Calculated properties

Formula  Symmetry  Method  Remark  Result
hexagonal LiGaGe  #186  AM05  doubtful  density of states within about 0.2 eV of the Fermi level 0.074 states/eV per atom
hexagonal niobium diboride  -  r²SCAN  -  density of states within about 0.2 eV of the Fermi level 0.327 states/eV per atom; mean Fermi velocity 8.533 10⁵ m/s